With DFT (r2SCAN), we obtain for Nb5Ni4P4(231) surface [I4/m] (remark: on (231), next to Nb) a dissociation barrier of adsorbed N2 (r2SCAN) of 1.62 eV, an energy barrier for dissociating gaseous N2 on the surface (r²SCAN) of 0.33 eV and a transition-state (TS) energy for N2 splitting at the r2SCAN level of 0.332 eV.
Calculations on Y4AlSe3(100) surface [I4/mmm] with DFT (r2SCAN) (remark: on (100), next to Al and Y) yield a dissociation barrier of adsorbed N2 (r2SCAN) of 0.79 eV.
With DFT (r2SCAN), we obtain for the (010) surface of ThMn3Al2 [Cmmm] (remark: on the ThMn side of (010), next to Mn and Th) a dissociation barrier of adsorbed N2 (r2SCAN) of 0.85 eV and a r2SCAN dissociative adsorption energy of N2 (adjacent fragments) of -5.01 eV.
With DFT (r2SCAN), we obtain for Sr7Sn3O2(010) surface [Cmmm] (remark: on (010), next to Sn and Sr) a dissociation barrier of adsorbed N2 (r2SCAN) of 1.61 eV, an energy barrier for dissociating gaseous N2 on the surface (r²SCAN) of 1.41 eV, a r2SCAN dissociative adsorption energy of N2 (adjacent fragments) of 0.29 eV and a transition-state (TS) energy for N2 splitting at the r2SCAN level of 1.408 eV.
With DFT (r2SCAN), we obtain for Y2Ge(0001) surface [P-62m] (remark: on the Y3Ge side of (0001), next to Y) a dissociation barrier of adsorbed N2 (r2SCAN) of 0.99 eV, a transition-state (TS) energy for N2 splitting at the r2SCAN level of -1.862 eV and a r2SCAN dissociative adsorption energy of N2 (adjacent fragments) of -4.42 eV.